Computed values

At the DFT-LDA level, TlNaTe2 (P-6m2) (remark: doubtful: it includes the strain energy of another functional's geometry) shows a heat of formation of -0.4 eV atom⁻¹.